HSE gives PtMnBi2O8 [Cmmm, #65] a theoretical band gap of 0.0 eV.
HSE gives AmTh2O6 [P-3m1, #164] a theoretical band gap of 2.2 eV.